Simulation summary

With DFT (r2SCAN), we obtain for V3CrB2 (Fmm2, No. 42) a mean distance from V to its 15 nearest neighbours of 2.587 Å.